r²SCAN run on LaCoInGaBi in Pmm2, 2 + 2 superlattice finished: ΔH_f = -0.38 eV atom⁻¹
MACE-MPA-0 (machine-learned potential) run on CoAgPtNiAl4 in Pmm2, superlattice period 2 + 2 finished: ΔH_f = -0.56 eV atom⁻¹
GGA-PBEsol run on NbRuCoAl in F-43m finished: total magnetic moment per atom = 0.24 Bohr magnetons per atom
r²SCAN run on Ta3Ga in Cmcm finished: V/N = 17.1 Å3/atom
SevenNet-0 (machine-learned potential) run on ZrTa2NiSi4 in Pm finished: Debye temperature from elastic constants = 316.9 K
DFT-LDA run on MnFeCo6Ga4 in Cmmm, superlattice period 1 + 1 (remark: doubtful: it includes the strain energy of another functional's geometry) finished: ΔH_f = -0.24 eV atom⁻¹
GGA-PBEsol run on ordered Hf0.5Ti0.5In0.5Ga0.5 in P4mm finished: N(E) within ~0.4 eV of E_F = 0.717 states/eV per atom, frequency of the highest optical mode at Γ in the computed cell = 249.8 cm⁻¹
r²SCAN+D3(BJ) run on HfGe in Pnma finished: N(E) within ~0.4 eV of E_F = 0.256 states/eV per atom